Computed values

Formula & Space group & Functional & Result \\
\hline
NaCa2RhO4 & Cmmm & r²SCAN & Rh 4d orbital occupancy per atom 7.4; occupied Rh 4d band centre relative to the VBM -2.40 eV; O 2p orbital occupancy per atom 5.2; occupied O 2p band centre relative to the VBM -3.39 eV \\
monoclinic CrSe4U & No. 10 & r²SCAN+rVV10 & Cr 3d orbital occupancy per atom 4.7; occupied Cr 3d band centre relative to the VBM -1.80 eV; U 6d orbital occupancy per atom 2.6; U 5f orbital occupancy per atom 2.8; occupied U 5f band centre relative to the VBM -0.65 eV; Se 4p orbital occupancy per atom 4.3 \\